Simulation summary

Task: estimate the HSE06 result for interstitial P in ZnTe in F-43m.
Answer: closest phosphorus–zinc distance, charge state +1 2.25 Å and closest phosphorus–zinc distance, charge state -1 2.25 Å